DFT results

## YbTlS$_{2}$ (R-3m), neutral sulfur-site vacancy, 28-atom cell, from the pure elements
DFT (PBEsol) results
E$_{form}$: 0.86 eV

## NaGeCl$_{3}$ (R3c), neutral chlorine-site vacancy, 30-atom cell, from the pure elements
DFT (PBEsol) results
E$_{form}$: 3.19 eV

## Cr$_{4}$W (I4/m), neutral tungsten-on-chromium antisite defect, 25-atom cell, W-rich
r2SCAN-L results
remark: doubtful: it includes the strain energy of another functional's geometry
E$_{form}$: 0.47 eV

## ZnCd$_{2}$S$_{3}$ (Cm), neutral sulfur-site vacancy (site 3 of 6), 36-atom cell, from the pure elements
PET-OMat-S+D3(BJ) (machine-learned potential) results
E$_{form}$: 2.88 eV

## Al$_{5}$GaPAs$_{5}$ (Pmm2), neutral arsenic-site vacancy (site 4 of 5), 24-atom cell, from the pure elements
r2SCAN+D4 results
E$_{form}$: 4.34 eV

## AlIn$_{6}$Sb$_{7}$ (Imm2), neutral antimony-site vacancy (site 1 of 4), 28-atom cell, from the pure elements
DFT (PBEsol) results
E$_{form}$: 2.12 eV

## AlGa$_{3}$P$_{2}$Sb$_{2}$ (Amm2), neutral gallium-site vacancy (site 1 of 2), 32-atom cell, from the pure elements
DFT-LDA results
remark: doubtful: it includes the strain energy of another functional's geometry
E$_{form}$: 2.41 eV

## RuIr3O8 (R-3), neutral O vacancy (next to 2 Ir and 1 Ru), 24-atom cell, from the pure elements
r2SCAN meta-GGA results
E$_{form}$: 3.93 eV

## TaNbRu4Rh2 (Pmm2), neutral Ru vacancy (site 1 of 4), 32-atom cell, from the pure elements
DFT (PBEsol) results
E$_{form}$: 2.74 eV

## Hf5TaRu6 (Immm), neutral Ru-on-Hf antisite (site 2 of 3), 24-atom cell, from the pure elements
HSE06 hybrid DFT results
remark: doubtful: it includes the strain energy of another functional's geometry
E$_{form}$: 2.94 eV

## RhIrSrO$_{6}$ (P312), neutral oxygen-site vacancy, 27-atom cell, from the pure elements
r2SCAN meta-GGA results
E$_{form}$: 2.49 eV

## Al$_{2}$Cu$_{8}$NiRu (P3m1), neutral ruthenium-on-copper antisite defect (site 8 of 8), 36-atom cell, from the pure elements
HSE06 hybrid DFT results
remark: doubtful: it includes the strain energy of another functional's geometry
E$_{form}$: -0.12 eV

## ZrCa$_{6}$Se$_{8}$ (Fm-3m), neutral calcium self-interstitial, 30-atom cell, from the pure elements
DFT (PBEsol) results
remark: doubtful
E$_{form}$: -1.97 eV

## In2Al3N5 (I-4m2), neutral O interstitial, 50-atom cell, from the pure elements
r2SCAN meta-GGA results
E$_{form}$: 0.46 eV

## GaCu$_{4}$Y (Cmmm), neutral yttrium-site vacancy, 36-atom cell, from the pure elements
DFT (PBEsol) results
E$_{form}$: 3.73 eV

## Al$_{2}$RhRu (Fm-3m), neutral aluminum-on-rhodium antisite defect, 32-atom cell, from the pure elements
optB88-vdW results
remark: doubtful: it includes the strain energy of another functional's geometry
E$_{form}$: 1.54 eV

## AlZn$_{7}$Sr$_{2}$ (P-4m2), neutral zinc-site vacancy (site 4 of 5), 30-atom cell, from the pure elements
HSE06 hybrid DFT results
remark: doubtful: it includes the strain energy of another functional's geometry
E$_{form}$: 0.99 eV

## Al$_{5}$InSb$_{6}$ (Pm), neutral antimony-site vacancy (site 5 of 6), 24-atom cell, from the pure elements
SCAN results
remark: doubtful: it includes the strain energy of another functional's geometry
E$_{form}$: 3.78 eV

## PdNi3Au3In3 (P3m1), neutral Au vacancy (next to 3 Au, 3 In and 5 Ni), 30-atom cell, from the pure elements
optB88-vdW results
remark: doubtful: it includes the strain energy of another functional's geometry
E$_{form}$: 1.36 eV

## AuPdCa$_{2}$ (P4/mmm), neutral hydrogen in an interstitial position, 32-atom cell, from the pure elements
PET-OMAD-S (machine-learned potential) results
E$_{form}$: -0.56 eV

## AgAuCa$_{2}$ (Fm-3m), neutral silver-site vacancy, 32-atom cell, from the pure elements
HSE06 hybrid DFT results
remark: doubtful: it includes the strain energy of another functional's geometry
E$_{form}$: 0.41 eV

## Sn$_{3}$GeSi$_{10}$ (Cm), neutral hydrogen in an interstitial position, 42-atom cell, from the pure elements
PET-MAD-S 1.6 (machine-learned potential) results
E$_{form}$: 1.06 eV

## Hf2RuGe2 (P4/mbm), neutral Hf-on-Ru antisite, 30-atom cell, from the pure elements
r2SCAN meta-GGA results
E$_{form}$: 2.00 eV

## Al$_{3}$MoNb$_{2}$N$_{6}$ (P3m1), neutral nitrogen-site vacancy (next to 1 Mo and 3 Nb), 48-atom cell, from the pure elements
r2SCAN meta-GGA results
remark: doubtful: the cells may differ in a second way, such as a distortion that only some of them made, so their differences needn't come from the stated change
E$_{form}$: 0.89 eV